DFT results

Calculations on VCl$_{3}$ (space group R$\bar{3}$, no. 148) with rVV10 (remark: not the ground state) yield a density of 2.916 g/cm³, a mean distance to the nearest neighbour of 2.393 Å, a lattice constant a of 6.014 Å, a lattice constant c of 17.16 Å and a mean distance from the V site to its 6 nearest neighbours of 2.394 Å. Measurements on VCl3 (R-3) find a density of 2.87 g/cm³ (X-ray density) and a = 6.012 Å (BiI3 type).